A C atom (bonded to H, N and 2 C; one of 2 alike) of intact adsorbed SiH3(NiPr2) on TiN(100) (clean surface) (adsorbate coverage of 0.86 per nm²) was studied in RPBE ΔSCF on r2SCAN+rVV10 geometries (remark: not checked against measurements; the hole is probably overscreened in this small cell), where its core-level C 1s binding-energy shift (relative to C bonded to H, N and 2 C in gaseous SiH3(NiPr2), after adding the adsorbate-free surface's work function) equals -1.99 eV. the reaction Sc(acac)2* → Sc(CH3C(O)CHC(CH2)O)(acac)* + H* on Al/Sc-terminated Al3Sc(111) (acac: acetylacetonate) was studied in optB88-vdW//rev-vdW-DF2 (remark: this method puts whole depositions too far uphill), where its reaction energy with each species adsorbed separately equals -0.18 eV.